crystal; symmetry; system; theory; remark; net magnetic moment μ [μ_B/atom]
O; P4_2/mnm; at 1.5 GPa; PBEsol+D3; -; 1.00
ZrCo5NiGe6; Cmm2; -2% biaxial strain in the (010) plane; DFT (r2SCAN); -; 0.06
PbCa2CuSi2O8; P-3m1; on the lattice of BaCa2CuSi2O8; MVS; -; 0.07
Fe2NiPtGe8; Immm; -; DFT (PBEsol); -; 0.16
Pr2Fe2O3Se2; I4/mmm; -; v2-sregTM; -; 1.21
TiCo6Al6; Immm; +2% biaxial strain in the (001) plane, other dimensions held; DFT (PBEsol); -; 0.26
Fe4CoNi15; P4/mmm; -2% uniaxial strain along [110]; DFT (PBEsol); -; 1.13
CrRuFe2; P4/mmm; +1.6% uniaxial strain along [110]; BEEF-vdW; doubtful; 0.64
CrSeBr; C2/m; spins parallel; GAM; -; 1.00
MgMn2Rh3; P4/mmm; -; DFT (LDA); -; 1.26
Mn2PdAuSb2; P-4m2; -; mBEEF; -; 1.51
FeIr3; Pm-3m; +2.25% uniaxial strain along [110]; DFT (r2SCAN); -; 0.00